DFT results

Nb1 Si2 [P6₂22, No. 180], Oᵢ center, under 1 bar of O2, if no compound forms | PBEsol on rescaled r2SCAN geometries (remark: not checked against measurements; beyond the dilute limit, so only a formal value) | log10 of the oxygen solubility (atoms per host atom) at 100 °C -0.3
Ag monomer at a close-packed step on V(110) | transition-state theory on PBEsol (remark: the same calculation in r2SCAN+rVV10 missed its lab check on barriers) | hop frequency per pathway along the bottom of the step at 25 °C 6.6e+08 s⁻¹ | hop frequency per pathway along the bottom of the step at 100 °C 3.2e+09 s⁻¹ | hop frequency per pathway along the bottom of the step at 250 °C 1.9e+10 s⁻¹ | hop frequency per pathway along the bottom of the step at 400 °C 5e+10 s⁻¹